Computed values

| compound | symmetry | functional | density of states N(E) averaged over approximately E_F ± 0.2 eV [states/eV per atom] | Fermi velocity averaged over the Fermi surface [10⁵ m/s] |
|---|---|---|---|---|
| LiMoN2 | R3m | PBEsol | 0.633 | 2.977 |